Computed values

DD-PBE0 on HSE06 geometries run on hexagonal BN, complex of a silicon substitutional on boron and a beryllium substitutional on boron, at the measured lattice, charge -1, spin 1/2, about C1 symmetry, nucleus: N with 2 B at 1.42 to 1.43 Å and 1 Si at 1.70 Å, 1.7 Å from the atom with the most spin (remark: this charge is never the stable one) finished: isotropic ¹⁴N hyperfine coupling a = 20.6 MHz, axial ¹⁴N hyperfine coupling b (A∥ = a + 2b) = 2.67 MHz, quadrupole coupling eQVzz/h of ¹⁴N = -1.10 MHz, net spin on the atom (in its Voronoi cell) = 0.052 electrons
r2SCAN on HSE06 geometries run on wurtzite AlN [#186], complex of a zirconium substitutional on aluminum and an yttrium substitutional on aluminum, charge 0, spin 1/2, about Cs symmetry, nucleus: N with 3 Al at 1.88 to 1.90 Å, 1 Zr at 2.15 Å and 1 Y at 2.93 Å, 2.15 Å from the atom with the most spin (remark: in a test radical the isotropic part was over 25% off the all-electron value) finished: isotropic ¹⁴N hyperfine coupling a = 1.40 MHz, axial ¹⁴N hyperfine coupling b (A∥ = a + 2b) = 2.21 MHz
DD-PBE0 on HSE06 geometries run on wurtzite GaN, complex of a vacant gallium site and a scandium substitutional on gallium, charge -1, spin 1, about Cs symmetry, nucleus: N with 3 Ga at 1.92 to 1.93 Å, with the most spin, mean of 2 alike finished: isotropic ¹⁴N hyperfine coupling a = 17.1 MHz, axial ¹⁴N hyperfine coupling b (A∥ = a + 2b) = 18.7 MHz, quadrupole coupling eQVzz/h of ¹⁴N = 3.91 MHz, net spin on the atom (in its Voronoi cell) = 0.817 electrons